manganese copper antimonide (Mn$_2$Cu$_9$Sb) [P4/mmm] (pressure: 3 GPa) was studied in DFT-r2SCAN, where its calculated band gap E$_g$ equals 0.0 eV.
cubic spinel cadmium indate (pressure: 8 GPa) was studied in DFT-HSE06, where its calculated band gap E$_g$ equals 2.8 eV.
Within DFT-HSE06, CdGa4Se7 [C2/c] is found to have a calculated band gap E$_g$ of 1.0 eV.
ordered Mg$_{0.8}$Zn$_{0.2}$S [R3m] was studied in DFT-HSE06, where its calculated band gap E$_g$ equals 3.9 eV.
Fe4Pd4Ni5 [I4/m] was studied in PBEsol+DMFT, where its calculated band gap E$_g$ equals 0.0 eV.
Within r²SCAN+D3(BJ)-ATM, GaZnAsS [R3m] (+1.6% (0001) biaxial strain) is found to have a calculated band gap E$_g$ of 1.5 eV.
Within DFT-HSE06, ordered Cs$_{0.5}$Rb$_{0.5}$LiTe [P4mm] is found to have a calculated band gap E$_g$ of 3.0 eV.
intermetallic FeCoNi$_6$ [Cmcm] (+1% (010) biaxial strain, out-of-plane dimension fixed) was studied in DFT-PBEsol, where its calculated band gap E$_g$ equals 0.0 eV.